Si dangling bond bonded to two Si atoms and one Ge atom near the interface of a HfO₂/SiO₂ gate stack on strained Si₀.₇₅Ge₀.₂₅(001), Si₀.₇₅Ge₀.₂₅ at the in-plane lattice constant of Si, 0.4 Å into the Si0.75Ge0.25 from interface 1, the upper (001) face of Si0.75Ge0.25 against SiO2, total charge 0, reaction: Si-H + H′2 → Si-H′ + HH′; RPBE (remark: one path at one site in one model; the same calculation in HSE06 missed its lab check); ΔE = E_final − E_initial: 0.34 eV
O vacancy (V_O) near the interface in La-doped HfO₂ on SiO₂ on Si(001), 1.8 Å into the amorphous HfO2 from interface 2, the first interface of SiO2 with HfO2, total charge 0, reaction: among the atoms of the O vacancy + H2, a step that breaks La-H, Hf-H and Hf-H and forms La-H, Hf-H and Hf-H; DFT-r2SCAN (remark: one path at one site in one model; not checked against measurements); ΔE = E_final − E_initial: 0.00 eV
threefold-coordinated As with a dangling bond (bonded to one Al, one Ga and one In) near the interface of Al₂O₃ on As-terminated (001) In₀.₅Ga₀.₅As, 1.0 Å into the In0.5Ga0.5As from interface 2, the lower As-terminated (001) face of In0.5Ga0.5As against Al2O3, total charge 0, reaction: As-H + HCl → As-Cl + H2; r2SCAN+rVV10 (remark: one path at one site in one model; an end point may not be fully relaxed; the path dips below its end; not checked against measurements); ΔE = E_final − E_initial: -0.68 eV
near-interfacial V_O in an amorphous Al₂O₃/SiO₂ bilayer, both layers amorphous, 1.2 Å into the amorphous Al2O3 from interface 2, total charge +1, reaction: H in the O vacancy → the vacancy + H on a nearby anion; DFT-r2SCAN (remark: one path at one site in one model; may include a change elsewhere in the stack; not checked against measurements); ΔE = E_final − E_initial: 1.43 eV
Ga dangling bond back-bonded to three N atoms near the interface of SiO₂ on the polar faces of Al₀.₂₅Ga₀.₇₅N, 0.6 Å into the Al0.25Ga0.75N from interface 1, the metal face, (0001), of Al0.25Ga0.75N against SiO2, total charge 0, reaction: among the atoms of Ga• + H2O, a step that breaks Ga-O and O-H and forms Al-O, Ga-H, Ga-O and Ga-O; r2SCAN+rVV10 (remark: one path at one site in one model; may include a change elsewhere in the stack; the reactants have a lower arrangement; the products have a lower arrangement; not checked against measurements); ΔE = E_final − E_initial: 1.52 eV
threefold-coordinated Si atom with one dangling bond and three O neighbours, near the interface between SiO₂ and Si(001), 3.1 Å into the amorphous SiO2 from interface 1, total charge 0, reaction: Si-Cl + H2O → Si-OH + HCl; r2SCAN+rVV10 (remark: one path at one site in one model; the reactants have a lower arrangement; the products have a lower arrangement; not checked against measurements); ΔE = E_final − E_initial: -0.61 eV
a regular Hf-O bond near the interface of monoclinic HfO2(001) on amorphous SiO2, 0.1 Å into the monoclinic HfO2 from interface 2, total charge 0, reaction: among the atoms of Hf-O + H2, a step that breaks Si-O and H-H and forms Si-H, Si-O and O-H; DFT-HSE06 (remark: one path at one site in one model; not checked against measurements); ΔE = E_final − E_initial: 1.28 eV
non-defective Al-O bond near the Al₂O₃-on-Si(001) interface, 1.8 Å into the amorphous Al2O3 from interface 1, the upper (001) face of Si against Al2O3, total charge 0, reaction: Al-O + H2O → Al-OH + H-O; DFT-HSE06 (remark: one path at one site in one model; an end point may not be fully relaxed; the path dips below its start; not checked against measurements); ΔE = E_final − E_initial: -0.48 eV
O dangling bond (backed by one Si) near the interface of SiO2 on the polar faces of 4H-SiC, 3.3 Å into the amorphous SiO2 from interface 1, the Si face, (0001), of 4H-SiC against SiO2, total charge +1, reaction: among the atoms of O-H + H on an anion, a step that breaks Si-C, O-H and O-H and forms C-H and O-H; HISS (remark: one path at one site in one model; an end point may not be fully relaxed; the same calculation in HSE06 missed its lab check); ΔE = E_final − E_initial: -1.05 eV
threefold-coordinated Ge atom with one dangling bond and three Ge neighbours, near the interface between Al₂O₃ and Ge(001), 0.7 Å into the Ge from interface 1, the upper (001) face of Ge against Al2O3, total charge 0, reaction: Ge-H + H′2 → Ge-H′ + HH′; RPBE (remark: one path at one site in one model; an end point may not be fully relaxed; the path dips below its start; not checked against measurements); ΔE = E_final − E_initial: 0.00 eV
Ga dangling bond back-bonded to three N atoms near the interface of SiO₂ on the polar faces of GaN, 0.7 Å into the GaN from interface 1, the Ga face, (0001), of GaN against SiO2, total charge 0, reaction: among the atoms of Ga-H + H2O, a step that breaks Ga-H and O-H and forms Ga-O, Ga-H and H-H; HISS (remark: one path at one site in one model; not checked against measurements); ΔE = E_final − E_initial: 1.09 eV
As dangling bond on an As–As pair whose other back-bonds go to two Ga, near the Al₂O₃/As-terminated GaAs(001) interface, 1.2 Å into the GaAs from interface 1, the upper As-terminated (001) face of GaAs against Al2O3, total charge 0, reaction: among the atoms of As• + HCl, a step that breaks Cl-H and forms As-H; r2SCAN+rVV10 (remark: one path at one site in one model; not checked against measurements); ΔE = E_final − E_initial: -1.73 eV
SiO₂ on fully strained Si₀.₇₅Ge₀.₂₅(110) (a∥ = a_Si), Si dangling bond (backed by three Si, a centre of the Pb family) near the interface, 0.7 Å into the Si0.75Ge0.25 from interface 2, total charge 0, reaction: Si-H + H2O → Si-OH + H2; HISS (remark: one path at one site in one model; the bonds that change differ from those named; the reactants have a lower arrangement; the products have a lower arrangement; not checked against measurements); ΔE = E_final − E_initial: 0.27 eV
SiO₂ on fully strained Si₀.₅Ge₀.₅(001) (a∥ = a_Si), Si dangling bond (backed by two Si and one Ge, a centre of the Pb family) near the interface, 0.9 Å into the Si0.5Ge0.5 from interface 1, total charge 0, reaction: Si• + HF → Si-F + H; HISS (remark: one path at one site in one model; the released atom ends up bonded, not free; an end point may not be fully relaxed; the path dips below its end; not checked against measurements); ΔE = E_final − E_initial: 0.01 eV
regular Si–O bond near the interface between amorphous SiO₂ and amorphous Hf₀.₅Zr₀.₅O₂ on top of it, 1.5 Å into the amorphous SiO2 from interface 1, total charge 0, reaction: Si-O + H2O → Si-OH + H-O; RPBE (remark: one path at one site in one model; an end point may not be fully relaxed; may include a change elsewhere in the stack; not checked against measurements); ΔE = E_final − E_initial: 0.26 eV